Simulation summary

formula & space group & system & functional & remark & result \\
\hline
surface reaction CH$_3$OH* + Cl* ⟶ CH$_3$O* + HCl* on the Ir(111) slab & - & - & rev-vdW-DF2 & this method missed its lab check & activation energy relative to the separately adsorbed reactants 1.37 eV \\
Mo(PF$_3$)$_6$ adsorbed on the Mo/N-terminated (001) surface of β-Mo$_2$N & - & - & optB88-vdW//rev-vdW-DF2 & the same calculation in rev-vdW-DF2 missed its lab check & adsorption energy (negative values indicate binding) -0.82 eV; E$_f$ (vs. Mo(s), HF(g), PH$_3$(g), H$_2$(g)) -13.22 eV \\
Gd-substituted Al$_{0.75}$Sc$_{0.25}$N in the rocksalt structure (Gd cation-site fraction 4.17%) & - & zero external stress, random alloy modelled by one Al$_{34}$Sc$_{12}$Gd$_2$N$_{48}$ SQS & LDA & the same calculation in r2SCAN+rVV10 missed its lab check & total energy relative to the wurtzite structure 112.6 meV per formula unit \\
H-free a-SiO_xC_y with 9 at.% C (cell composition Si$_{42}$C$_{10}$O$_{64}$) & - & reaction Si-O + NH3 → Si-NH2 + H-O of one molecule with one Si-O bond, single reaction site chosen for low E$_{TS}$ and low E$_{product}$, 1.68 Å bond, first shell of attacked Si: 3 O and 1 C, of leaving O: 2 Si, θ(Si–O–Si) = 125° & PBE0-D3(BJ) on r2SCAN+rVV10 geometries & barely checked against measurements; the glass is a bond-switching model; probably about 0.2 eV too low, to judge by coupled cluster on molecules & barrier height ΔE‡ relative to the infinitely separated molecule and glass -0.41 eV; E$_{TS}$ − E(lowest state of the molecule beside the bond) 0.47 eV \\
dissociative electron ionisation of an isolated WO$_2$S molecule giving neutral WO$_2$, S⁺ and 2 outgoing electrons & - & - & PBE0-D3(BJ)//ωB97X-D3(BJ) & not checked against measurements & minimum energy thermochemically required for the reaction at 0 K 14.90 eV \\
monoclinic HfO$_2$ & P2$_1$/c & substitutional Ti on the Hf site, charge +1, spin 1/2, about C1 symmetry, nucleus: O with 3 Hf at 2.05 to 2.12 Å, 2.73 Å from the atom with the most spin & HSE06 & - & isotropic ¹⁷O HFCC -2.31 MHz; oxygen-17 anisotropic hyperfine constant b, defined by A∥ = a + 2b -3.88 MHz; ¹⁷O quadrupolar coupling constant C$_Q$ -0.62 MHz; asymmetry parameter η 0.72; ∫(ρ↑ − ρ↓) dV over the atom's Voronoi cell 0.020 electrons; integrated p spin density inside the atomic PAW sphere 0.019 electrons \\
the reaction CO* → C* + O* on Si-terminated hexagonal MoSi2(10-11) & - & - & rev-vdW-DF2 & not checked against measurements & reaction energy for separately adsorbed reactants and products -0.80 eV \\
Au adatom at the S surface of suspended single-layer Janus 2H-MoSSe & - & - & rev-vdW-DF2 & not checked against measurements & binding energy of the free neutral atom to the sheet (positive if bound) 0.95 eV \\
gas-phase dissociative ionization e⁻ + TaCl5(NHMe2) → TaCl5 + HNMe2⁺ + 2 e⁻ & - & - & B2GP-PLYP-D3(BJ)//ωB97X-D3(BJ) & not checked against measurements & minimum energy thermochemically required for the reaction at 0 K 9.61 eV \\
pristine C54-TiSi$_2$(001) & - & reaction Si(nPr)(OMe)3 → Si(nPr)(OMe)2* + OMe* (Si(nPr)(OMe)3 = trimethoxy(propyl)silane), A = 1.57 nm², P = 10 Pa & transition-state theory on r2SCAN+rVV10 & this method missed its lab check on sticking probabilities; a lower, reacted state exists; other bonds change too; the slab has a lower form & log10 of the rate constant of the reverse reaction in s⁻¹ at 250 °C 9.8 \\
non-crystalline InGaZnO$_4$ & - & O atom (neighbours Ga at 1.85 Å (which has 5 O), In at 2.08 Å (4 O), In at 2.10 Å (6 O); 3.79 Å from the defect) at an O vacancy (charge 0; the missing O was bonded to 3 In and 1 Ga; nearest metals In at 1.9 Å, In at 2.0 Å, In at 2.5 Å, Ga at 2.5 Å and Ga at 2.9 Å) & LAK ΔSCF on r2SCAN geometries & not checked against measurements; a learned potential made the glass & O 1s core-level shift (CLS) from the mean O binding energy in the pristine film -0.22 eV \\
amorphous oxide with a metal composition of In:Ga:Zn = 1:3:2 & - & Zn atom (bonded to 5 O; 3.87 Å from the defect) at an O vacancy (charge +2; the missing O was bonded to 1 In, 1 Ga and 1 Zn; nearest metals Zn at 1.7 Å, Ga at 2.0 Å, In at 2.3 Å, Ga at 2.6 Å and Ga at 2.8 Å) & r2SCAN & not checked against measurements; a learned potential made the glass; without the cell's charged background, about 0.2 eV higher per unit of positive charge; with the core hole its sign may differ & Zn 1s binding energy shift in the initial-state approximation, relative to the Zn mean in the pristine film 0.24 eV; Zn 1s binding energy shift without final-state effects, relative to the same atom in the absence of the defect 0.10 eV \\
hydrogen-passivated (2×1) reconstruction of the silicon (001) surface, outside the reaction site & - & reaction SiH3CH3(g) → SiH3* + CH3* (dissociative adsorption) at the two atoms of one dimer (bare Si and bare Si), cell cross-section 2.36 nm² parallel to the surface & HSE06-D3(BJ)//r2SCAN+rVV10 with a CCSD(T) cluster correction & r2SCAN+rVV10 missed its lab check on barriers & barrier height referenced to the adsorbed state 1.47 eV; TS energy vs. separated reactants 1.02 eV; reverse reaction barrier 3.39 eV; overall energy barrier (largest rise from any state to a later one) 1.47 eV \\
gas-phase dissociative electron attachment e⁻ + Me-amd → CH3NCNCH3 + CH3⁻ & - & parent molecule: the neutral radical of the N,N'-dimethylacetamidinato ligand & ωB97M-V//ωB97X-D3(BJ) & not checked against measurements & minimum energy thermochemically required for the reaction at 0 K 1.10 eV \\
GaF3(01-12) with one added GaF3 unit & - & reaction Ga* + 3 F* + 3 SiCl4(g) → GaCl3(g) + 3 SiFCl3(g) at the added Ga atom (originally bonded to 6 F), 2.01 nm² cell & RPBE//r2SCAN+rVV10 & r2SCAN+rVV10 missed its lab check on which materials etch & overall reaction energy per atom removed -1.52 eV \\
an O dangling bond (backed by one Si) near the interface of SiO2 on Si(001) & - & 3.8 Å into the amorphous SiO2 from interface 1, total charge 0, reaction: O-H + H′2 → O-H′ + HH′ & r2SCAN + harmonic transition-state theory & one path at one site in one model; the reactants have a lower arrangement; only H's modes are counted; no tunnelling; the same calculation in HSE06 missed its lab check & KIE (k$_H$/k$_D$) of the forward reaction at 125 °C 3.1; KIE (k$_H$/k$_D$) of the forward reaction at 400 °C 2.5 \\